Within r²SCAN, a Si dangling bond (backed by three O) with added F near the interface of SiO2 on Si(001) (3.1 Å into the amorphous SiO2 from interface 1) (remark: one site in one model; shallow levels aren't counted; a lower structure may be missing) is found to have a stable charge state throughout the Si band gap of 0.00 e.